We ran vdW-DF3-opt1 on Bi2Se (No. 164) and found that its V/N is 31.0 Å³ per atom. When CsICl6 (No. 148) is calculated with HSE06, the V/N is 34.0 Å³ per atom. We ran LDA on BaK2GeSSe3 (No. 1) (remark: doubtful: it includes the strain energy of another functional's geometry) and found that its formation energy from the elements is -1.18 eV atom⁻¹. When Ag3BiSe4 (No. 215) is calculated with LDA, the formation energy from the elements is -0.01 eV atom⁻¹. When RhSn2 (No. 64) (+2% (010) biaxial strain) is calculated with r2SCAN, the unit cell dimension a is 12.55 Å, the b-axis lattice constant is 6.230 Å, the c lattice constant is 6.444 Å, the mass per unit volume is 8.971 g cm⁻³, the mean nearest-neighbour (NN) spacing is 2.777 Å and the shortest Rh nearest-neighbour distance is 2.775 Å. In experiments on unstrained RhSn2 (CoGe2 type), the density is 9.39 g/cm³ (low-temperature form). When Ta2Mn (No. 139) is calculated with vdW-DF-cx, the Θ_D (elastic) is 353.6 K. We ran MACE-MPA-0 (machine-learned potential) on SrAuSe2 (No. 12) and found that its G_Hill is 10.14 GPa, its VRH Young's modulus is 27.89 GPa, its ν_H is 0.375, its polycrystalline longitudinal sound velocity is 2.798 km s⁻¹, its transverse sound velocity v_t of the polycrystalline aggregate is 1.251 km s⁻¹ and its Θ_D (elastic) is 137.8 K. When AuPd4In (No. 65) is calculated with HSE06 (remark: doubtful: it relaxed to a cell whose proportions differ from the given one's by over 8%), the N(E) within ~0.2 eV of E_F is 0.243 states/eV per atom.